Simulation summary

Q: What does HSE06 on r2SCAN geometries give for an O atom (neighbours Zn at 1.85 Å (which has 4 O), Zn at 1.98 Å (4 O), Zn at 2.00 Å (4 O), In at 2.26 Å (6 O); 2.45 Å from the defect) at interstitial H (charge 0; as H on metal; nearest metals Zn at 1.8 Å, Zn at 2.4 Å, Ga at 2.4 Å, In at 2.5 Å and In at 2.9 Å) in amorphous InGaZnO$_4$ (remark: a learned potential made the glass; this form is never the stable one in HSE06)?
A: The net s spin on the atom (in its PAW sphere) is 0.004 electrons and the net p spin on the atom (in its PAW sphere) is 0.077 electrons.